DFT results

According to hybrid DFT (HSE06), Sc3TiIn4 (space group #139) (on the lattice of LuSc3In4) has a lowest zone-center optical phonon frequency (negative if imaginary) of 31.55 cm⁻¹.
At the DFT-PBEsol level, Hf4AuZn (space group Cmmm) shows a N(E) within ~0.2 eV of EF of 0.561 states/eV per atom, a GH of 60.54 GPa, an isotropic Young's modulus in the Voigt–Reuss–Hill (VRH) scheme of 157.7 GPa, a Poisson's ratio from the Hill-averaged bulk and shear moduli of 0.302, a polycrystalline longitudinal elastic wave velocity vl of 3.928 km/s and a transverse acoustic velocity vT in polycrystalline form of 2.090 km/s.
According to r²SCAN+rVV10, AgBTe2 (space group #122) has an orientationally averaged effective hole mass (harmonic average) of 0.234 m_0.
According to HSE06+D3(BJ), tantalum(IV) oxide (TaO2) (space group #164) has a N(E) within ~0.2 eV of EF of 0.462 states/eV per atom and an average Fermi velocity of 4.715 10⁵ m/s.
According to DFT-PBEsol, KInO2 (space group #194) (-1% biaxial strain in the (11-20) plane) has an average volume per atom of 14 Å^3/atom.
At the AM05 level, Ba3MoO6 (space group #12) shows a calculated direct gap Eg,dir of 2.437 eV.
According to DD-r²SCANH, Ga4AlBN6 (space group #146) (+2% uniaxial strain along [0001]) has a calculated direct gap Eg,dir of 4.438 eV.
According to hybrid DFT (HSE06), Mg2HfS3O (space group #8) has a lowest zone-center optical phonon frequency (negative if imaginary) of 83.27 cm⁻¹.